We ran r²SCAN on La4Fe5Ru in C2/m and found that its ΔHf is 0.09 eV atom⁻¹.
When Mn8Al9Ge7 in P4mm is calculated with r²SCAN, the bulk modulus B0 is 114 GPa.
We ran r²SCAN on SrMgPF in P-3m1 and found that its magnetic moment is 0.00 μB per atom.
When the (10-14) surface of LiBiSe2 in R-3m is calculated with r2SCAN+rVV10, the specific surface energy is 0.40 J m-2.
We ran HSE06 without dispersion (on r2SCAN+rVV10's structures) on 2H-WS2 in P63/mmc (scheme: MBD-FI, parts: layers) and found that its exfoliation energy (HSE06, no vdW correction) is -3.3 meV Å⁻².
We ran r2SCAN+U on MnFeF5 in Pmma and found that its bulk modulus B0 is 88 GPa.
When PtRh2Se5 in C2/c is calculated with r2SCAN+rVV10, the calculated band-gap energy is 0.00 eV.
When Sb2SiS6 in P-31c is calculated with r2SCAN+rVV10, the density ρ is 3.85 g cm⁻³, the E_compound − E_competing phases is 110 meV atom⁻¹, the E_coh is 3.53 eV atom⁻¹ and the total density of states (TDOS) at EF is 0.27 per eV per atom.